Computed values

With r2SCAN, we obtain for Nb at the (21-31) TB in hcp Ru (solute coverage of one atom per 0.93 nm²) (remark: not checked against measurements; the host has moments that may be an artifact) a free-surface segregation energy from a substitutional site in bulk Ru (negative if bound) (solute at its most stable site on either fracture surface) of -0.76 eV.